Calculated properties

The reaction MoF6 → MoF5* + F* on clean, unfunctionalized surface of amorphous HfO₂ (1.19 nm² supercell) was studied in rev-vdW-DF2//r2SCAN+rVV10 (remark: not checked against measurements; one patch of a glass that a learned potential made), where its energy change from isolated reactants to adsorbed products, surface annealed equals -3.02 eV.